DFT results

Task: estimate the DFT-PBEsol result for LaSc₂Ni (110) [P4/mmm, tetragonal] (film thickness 6.9 Å).
Answer: average DOS within approximately ±0.2 eV of the Fermi level 1.708 states/eV per atom